Simulation summary

Within DFT (r2SCAN), an In atom (bonded to 6 O; 3.84 Å from the defect) at an O vacancy holding one H (charge -1; as H on metal; the missing O was bonded to 3 In and 1 Ga; nearest metals In at 1.9 Å, Ga at 2.1 Å, In at 2.1 Å, In at 2.6 Å and In at 3.3 Å) in indium gallium oxide (amorphous, 2 In per 1 Ga) (remark: such values missed their lab check, which had only other elements; a learned potential made the glass; the structure isn't a minimum in HSE06; it may ionize in a larger cell; metals trap two of the electrons, and in HSE06 such forms are almost never as stable as charge +1) is found to have a QCC C_Q for In-115 of 245 MHz and a quadrupolar asymmetry of 0.47.